{"compound": "RuTa4Te4", "space_group": "P4/mcc", "method": "DFT (r2SCAN)", "density [g cm⁻³]": 7.69, "energy relative to the most stable decomposition products [meV per atom]": 25, "cohesive energy of the solid [eV/atom]": 5.63, "density of states at the Fermi energy [per eV per atom]": 0.49}
{"compound": "strontium platinum tin oxide Sr7PtSn8O24", "space_group": "P4mm, tetragonal", "method": "r2SCANh", "magnetic moment per atom [μB per atom]": 0.0}
{"compound": "In2ZnGeN4", "space_group": "Pmn21, orthorhombic", "method": "DFT (r2SCAN)", "density [g cm⁻³]": 6.57, "energy relative to the most stable decomposition products [meV per atom]": 21, "cohesive energy of the solid [eV/atom]": 3.84}
{"compound": "silver tantalum vanadium oxide AgTa3V2O13", "space_group": "Cm, monoclinic", "method": "r2SCAN+rVV10", "elongation of the equilibrium morphology": 1}
{"compound": "CuCa2SbTe", "space_group": "P63/mmc, hexagonal", "method": "r2SCAN+rVV10", "average volume per atom [Å^3/atom]": 27}
{"compound": "lead technetium oxide Pb8Tc2O11", "space_group": "P4/nnc, tetragonal", "method": "hybrid DFT (HSE06)", "theoretical bandgap energy [eV]": 1.0}
{"compound": "BaZn3N3H6ClF4", "space_group": "P1, triclinic", "method": "DFT (r2SCAN)", "shear modulus [GPa]": 8, "modulus of elasticity [GPa]": 22}
{"compound": "barium technetium bismuth oxide Ba39TcBi16O16", "space_group": "I4/mmm, tetragonal", "method": "r2SCANh", "remark": "the magnetic order is undecided", "magnetic moment per atom [μB per atom]": 0.1}